When NaLiZnSnSe4 in #7 (in the unit cell of NaLiZnGeSe4) is calculated with HSE06 hybrid DFT, the computed E_gap is 2.57 eV.